Computed values

compound  space group  case  functional  remark  result  measured
ordered Ga0.5In0.5SbTe3  #44  -  PBEsol  -  density 6.752 g/cm³; mean distance to the nearest neighbour 2.995 Å; lattice constant a 4.285 Å; lattice constant b 6.132 Å; lattice constant c 22.34 Å; mean distance from the Ga site to its 6 nearest neighbours 2.990 Å  -
ordered Zn0.5Cd0.5AlGaO4  #12  -  r²SCAN+D3(BJ)  -  calculated band gap 2.56 eV  -
Ca4CoCuAg2N2  I4/mmm  -  HSE06  without LO-TO splitting  top optical phonon 690 cm-1  -
SnPbSi2O8  Cmmm  -  r2SCAN  -  calculated smallest direct gap 1.653 eV  -
ZnHfN2  I-42d  +1.6% biaxial strain in the (001) plane  HSEsol  -  calculated band gap 3.22 eV  -
ZrRuRhGa  #216  -  LDA  -  volume 14.8 Å³/atom  -
Li4CaN2  #141  -  r2SCAN  -  energy of formation -0.63 eV/atom  -
AlN  #216  uniaxial ε_[110] = -3%, ε⊥ = 0  PBEsol  -  lowest optical phonon at the zone centre (negative if imaginary) 669.7 cm⁻¹; mean electronic relative permittivity 4.607; long-wavelength refractive index (mean over directions) 2.146  unstrained AlN (P63mc): refractive index 2.2; unstrained AlN (zinc blende, F-43m): electronic permittivity 4.2